r2SCAN run on Zr-Tc-Zn compound Zr3TcZn2 [No. 123] finished: unscreened plasma frequency = 3.38 eV, √⟨v_F²⟩ = 3.79 ×10⁵ m/s, ρ_0λ product = 17.5 ×10⁻¹⁶ Ω m², minimum plasma frequency = 2.19 eV, ω_p,max = 3.83 eV, product of bulk resistivity and mean free path (ρ_0λ) along the optimal axis = 13.9 ×10⁻¹⁶ Ω m²
HSE06 run on PdCu4Si [C2/m] finished: calculated band-gap energy = 0.00 eV
r2SCAN run on SrIrGe2Si [No. 107] finished: calculated band gap with SOC = 0.00 eV
r2SCAN+rVV10 run on Ra2H2S [P-3m1] finished: density of states effective mass for electrons = 1.4 m_0, effective density of states in the conduction band at 300 K = 4e+19 cm⁻³, energy difference between the first and second conduction bands = 2.17 eV, hole eff. mass = 1.1 m_0, hole density-of-states effective mass = 3.9 m_0, effective density of states at the valence band edge at 300 K = 1.9e+20 cm⁻³